Simulation summary

HSE06 run on lead mercury sulfide PbHg2S3 (space group Cc) finished: energy at which optical absorption first reaches 10 per micrometre = 2.308 eV, reflectance (589 nm) = 29.78 %, refractive index at a wavelength of 589 nm = 3.401, 589 nm extinction coefficient = 0.071, refractive index at a wavelength of 193 nm = 1.835, 193 nm extinction coefficient = 1.743